Computed values

According to transition-state theory on r2SCAN+rVV10, a single Mo adatom on a 1-ML pseudomorphic Zn overlayer on Cu(111) (remark: not checked against measurements; functionals disagree on its spin; the added element's arrangement is assumed) has an adatom hop rate per path along the easy diffusion direction at 25 °C of 9.8e+10 s⁻¹.
According to transition-state theory on RPBE with r2SCAN+rVV10's prefactor, a titanium adatom on ruthenium (0001) (remark: the same calculation in r2SCAN+rVV10 missed its lab check on barriers) has an adatom hop rate per path along the easy diffusion direction at 25 °C of 3.2e+06 s⁻¹, an adatom hop rate per path along the easy diffusion direction at 100 °C of 5.3e+07 s⁻¹, an adatom hop rate per path along the easy diffusion direction at 250 °C of 1.3e+09 s⁻¹ and an adatom hop rate per path along the easy diffusion direction at 400 °C of 7.5e+09 s⁻¹.